compound & symmetry & system & method & remark & result \\
\hline
a-In–Ga–Zn–O with cation ratio In:Ga:Zn = 2:1:1 & - & In atom (bonded to 6 O; 3.81 Å from the defect) at an O vacancy holding two H (charge +2; as one H on metal and a hydroxyl; the missing O was bonded to 1 In, 1 Ga and 1 Zn; nearest metals Ga at 1.8 Å, Zn at 2.1 Å, In at 2.1 Å, Ga at 3.0 Å and Zn at 3.6 Å) & LAK on r2SCAN geometries & such values missed their lab check, which had only other elements; a learned potential made the glass; includes a lasting rearrangement of the glass; the sign means little, as η is near 1 & C_Q (e²qQ/h) of ¹¹⁵In -86 MHz \\
bond scission step SiH$_{3}$N(C(CH$_{3}$)(NCH$_{3}$))(CH$_{3}$)* → SiH$_{2}$N(C(CH$_{3}$)(NCH$_{3}$))(CH$_{3}$)* + H* on the Si termination of CoSi$_{2}$(111) & - & - & harmonic transition-state theory on RPBE//rev-vdW-DF2 & the saddle is mainly another motion than the bond's breaking & common logarithm of the rate constant of the back reaction in s⁻¹ per site, at 300 °C and unit coverages -5.0; log₁₀ of the surface reaction probability per collision from the gas phase at 300 °C -15.0 \\
(0001) surface of β-Si$_{3}$N$_{4}$ terminated by NH$_{2}$ (6.0 nm⁻²) and NH (6.0 nm⁻²) & - & etch step (*N)2(*NH)Si(CH3) + H2O(g) → (*N)2Si(CH3)(OH)···*NH2 (H2O adding across the Si-N back bond (to *NH)), 1.50 nm² cell & r2SCAN+rVV10 & not checked against measurements & adsorption energy of the pre-reaction complex (negative if exothermic) -0.56 eV; E$_{rxn}$ (product minus isolated reactants) 1.08 eV \\
all-amorphous Al$_{2}$O$_{3}$-on-InGaZnO$_{4}$ stack & - & added N atom (bonded to 1 H at 1.01 Å, 1 Al at 1.82 Å, 1 Ga at 1.98 Å and 1 In at 2.21 Å; 0.7 Å into the amorphous InGaZnO4 from the interface) at an O vacancy with added NH (charge 0; 1.2 Å into the amorphous InGaZnO4 from the interface) in a stack & HSE06 & one small model of the interface & ground-state IAO charge of N -0.93 e \\
the gas-phase dissociative ionization e⁻ + MoCl5(OMe2) → MoCl5 + Me2O⁺ + 2 e⁻ & - & - & PBE0-D3(BJ)//ωB97X-D3(BJ) & not checked against measurements & thermochemical reaction threshold ΔE(0 K) 10.19 eV \\
elemental tantalum & #229 & free-standing wire, 1.33 nm across and running along [110],, 36 atoms per repeat, 300 K, current along the wire & PBEsol + non-self-consistent spin-orbit coupling on rescaled r2SCAN geometries & not checked against measurements; functionals differ widely on its moments; the k-mesh may miscount a channel & ballistic Landauer conductance at μ − E$_{F}$ = -0.2 eV 7.89 G₀; ballistic Landauer conductance at μ − E$_{F}$ = -0.1 eV 6.97 G₀; ballistic Landauer conductance at μ − E$_{F}$ = +0.1 eV 7.93 G₀; ballistic Landauer conductance at μ − E$_{F}$ = +0.2 eV 7.03 G₀ \\
dimolybdenum nitride & #141 & random substitution of nitrogen by chlorine, 6.2 per 100 lattice sites, or 19% of the N sites & PBEsol & the perfect host distorts too; even the perfect host changes shape in PBEsol, so it may not keep this structure; a cell changed shape, which a film might not allow; not fully relaxed & rms displacement u$_{rms}$ of atoms from their lattice sites 0.25 angstrom; largest principal strain against the perfect crystal at equal volume (in any cell, uncertain by up to 2 points) 3.5 % \\
Ti(HBr)NBr$_{2}$* → TiNBr$_{2}$* + HBr* on N/Ti-terminated TiN(100) & - & - & harmonic transition-state theory on r2SCAN+rVV10//rev-vdW-DF2 & the same calculation in rev-vdW-DF2 missed its lab check on barriers; a bond is so stretched that an adsorbate may be little more than its pieces; freeing the products takes more than this barrier; a reactant or product has no intact minimum & log10(k$_{f}$/s⁻¹) at 200 °C 11.8; log10(k$_{f}$/s⁻¹) at 300 °C 11.9; log10(k$_{f}$/s⁻¹) at 400 °C 12.0 \\
a-In–Ga–Zn–O with cation ratio In:Ga:Zn = 4:1:1 & - & In atom (bonded to 5 O; 3.27 Å from the defect) at interstitial H (charge +1; as a hydroxyl; nearest metals Zn at 2.5 Å, In at 2.6 Å, Ga at 2.6 Å, In at 2.7 Å and In at 3.0 Å) & LAK on r2SCAN geometries & such values missed their lab check, which had only other elements; a learned potential made the glass & C_Q (e²qQ/h) of ¹¹⁵In 308 MHz \\
cyclo[CH(SiCl$_{3}$)CHCHCHCH]* on Si-terminated hexagonal MoSi$_{2}$(10$\bar{1}$1) & - & - & RPBE//rev-vdW-DF2 & the same calculation in rev-vdW-DF2 missed its lab check & chemisorption or physisorption energy (negative if bound) -0.22 eV; formation energy with HCl(g), SiH$_{4}$(g), CH$_{4}$(g) and H$_{2}$(g) as reference species 4.29 eV \\
Si(111), with one H on each top Si atom & - & etch step (*Si)GeHCl2 + HCl(g) → *SiH + GeHCl3(g) (HCl breaking the last Ge-Si back bond), 1.15 nm² cell & rev-vdW-DF2//r2SCAN+rVV10 & not checked against measurements & adsorption energy of the pre-reaction complex (negative if exothermic) -0.25 eV; net energy change from isolated reactants to isolated products 0.04 eV; relative energy of the adsorbed product state (separated reactants = 0) -0.25 eV; energy required to desorb the volatile reaction product 0.29 eV \\
amorphous oxide of Ga and Zn in the atomic ratio 5:1 & - & O atom (bonded to 2 Ga and 1 Zn at 1.84 to 2.08 Å), defect-free, quenched sample 2 & LAK on r2SCAN geometries & such values missed their lab check; a learned potential made the glass & ¹⁷O quadrupolar coupling constant C_Q 3.31 MHz \\
α-cristobalite SiO$_{2}$(101) surface with a coverage of 4.9 F/nm² & - & etch step (*O)3SiF + ClF3(g) → (*O)2SiF2 + *OClF2 (ClF3 breaking the Si-O back bond), 1.63 nm² cell & HSE06-D3(BJ)//r2SCAN+rVV10 with a CCSD(T) cluster correction & r2SCAN+rVV10 missed its lab check on barriers; a lower path may exist; other bonds change too & back-reaction barrier 0.43 eV \\
isolated slab with 8 metal-atom layers built from bulk ferroelectric Pca21 ZrO$_{2}$ in the (011) orientation & - & polar axis c, with 1 HF taken up on each face per 38 Å² cell & LDA on r2SCAN+rVV10 geometries & not checked against measurements; it may have no barrier to the lower form; sensitive to the arrangement of H; only metastable & E$_{vac}$(P+ face) − E$_{vac}$(P− face) -1.67 eV \\
ZrO$_{2}$ in the polar orthorhombic Pca2_1 structure with Y replacing 3.12% and Ga replacing 3.12% of the cations, charge-balanced by vacancies on 1.56% of the O sites & - & stress-free, one quasi-random Zr30YGaO63 cell, uniform polarization reversal with the polar and spacer layers swapping roles & r2SCAN+rVV10 & not checked against measurements & polarization reversal barrier 28.8 meV per formula unit; energy offset of the reversed-polarization state from the starting state, without dopant migration 13.1 meV per formula unit; spontaneous polarization P$_{s}$ (half the switched charge along c) 47.4 μC/cm2 \\
CHCNCH adsorbed on the Al/Ir-terminated IrAl(110) surface & - & - & rev-vdW-DF2 & - & total net Bader charge summed over the adsorbate atoms -1.21 e; work function change upon adsorption at one adsorbate per 1.02 nm² -0.04 eV; top harmonic vibrational frequency of the adsorbed species 3002 cm^-1 \\
hydroxylated monoclinic HfO2(-111), with 2.3 terminal OH and 2.3 bridging OH per nm² & - & C atom (bonded to 3 H and Ga; C-Ga 1.99 Å; one of 2 alike) of intact adsorbed GaMe3, coverage 0.76 per nm² & HSE06 ΔSCF on r2SCAN+rVV10 geometries & not checked against measurements & C 1s core-electron binding energy shift (ΔCEBE) from C attached to 3 H and one Ga in gaseous Me3Ga -1.23 eV \\
amorphous InGaZnO$_{4}$ quenched at 3 K/ps & - & H atom (of a hydroxyl; nearest O at 1.018 and 1.67 Å; its O has Ga at 1.93 Å (which has 4 O), In at 2.25 Å (5 O), Zn at 2.27 Å (4 O)) at interstitial H (charge -1; as a hydroxyl; nearest metals Zn at 2.4 Å, Ga at 2.5 Å, In at 2.6 Å, In at 2.7 Å and Zn at 3.0 Å) & HSE06 on r2SCAN geometries & such values missed their lab check, which had only other elements; a learned potential made the glass; it may ionize in a larger cell; metals trap two of the electrons, and in HSE06 such forms are almost never as stable as charge +1; includes a lasting rearrangement of the glass & ²H quadrupole coupling C_Q (eQV_zz/h) 0.160 MHz; quadrupolar asymmetry parameter η$_{Q}$ 0.04 \\
gas-phase dissociation HfF4(CO)⁺ (in loosely held pieces) → HfF4⁺ + CO & - & - & ωB97M-V//ωB97X-D3(BJ) & not checked against measurements; DFT may falsely share the charge between the ion's pieces & dissociation energy at 0 K 1.89 eV \\
splitting of a free Si$_{2}$H$_{3}$ molecule into neutral SiH$_{2}$Si and H fragments & - & parent molecule: disilenyl radical & PBE0-D3(BJ)//ωB97X-D3(BJ) & not checked against measurements & bond dissociation energy at 0 K 2.83 eV \\
MnP-type rhodium monosilicide & - & averaged over orientations, single crystal with fully diffuse surfaces & r2SCAN + spin-orbit coupling + a Boltzmann size-effect model & not checked against measurements; its bulk resistivity comes from a calculation that missed its lab check & resistivity of a 5 nm wide square wire at 295 K 247 micro-ohm cm; resistivity of a 10 nm wide square wire at 295 K 180 micro-ohm cm; resistivity of a 20 nm wide square wire at 295 K 147 micro-ohm cm; resistivity of a 50 nm wide square wire at 295 K 128 micro-ohm cm \\
amorphous oxide of In and Ga in the atomic ratio 1:1 & - & Ga atom (bonded to 5 O; 3.48 Å from the defect) at an O vacancy holding two H (charge 0; as two H on metals; the missing O was bonded to 1 In and 2 Ga; nearest metals Ga at 1.9 Å, Ga at 2.0 Å, In at 2.2 Å, In at 3.2 Å and Ga at 3.2 Å) & r2SCAN & such values missed their lab check; a learned potential made the glass & ⁷¹Ga QCC (C_Q) -24.9 MHz; quadrupolar asymmetry parameter η$_{Q}$ 0.40 \\
D022 tantalum trialuminide & - & D022 structure & RPBE & not checked against measurements & ρλ along the a axis at constant λ 61.2 ×10⁻¹⁶ Ω m²; resistivity–mean free path product for transport along c, constant-λ approximation 43.5 ×10⁻¹⁶ Ω m²; product of bulk resistivity and electron mean free path, averaged over current directions, with constant mean free path 53.9 ×10⁻¹⁶ Ω m² \\
AlF adsorbed on the W(110) surface & - & - & detailed balance with unit sticking on RPBE//rev-vdW-DF2 & the same calculation in rev-vdW-DF2 missed its lab check on binding energies & log10(k$_{des}$/s⁻¹) at 200 °C -9.3; log10(k$_{des}$/s⁻¹) at 300 °C -5.0; log10(k$_{des}$/s⁻¹) at 400 °C -2.0 \\